{"compound": "tetragonal H4 Si1 Y3", "space_group": "P4/mmm, no. 123", "system": "(102) surface", "method": "DFT-r2SCAN", "surface energy γ [J m-2]": 0.9}